RPBE on rescaled r2SCAN geometries run on additional He atom in a-WSi2, one supercell, rate-limiting saddle of the lowest-barrier percolating path, Si at 1.68 and 2.10 Å and W at 2.92 Å nearby, without ZPE (remark: not checked against measurements; for H in metallic glasses such barriers are mostly above the measured ones; a learned potential made the glass) finished: EP per atom, from He gas = 3.89 eV, activation energy for diffusion = 2.54 eV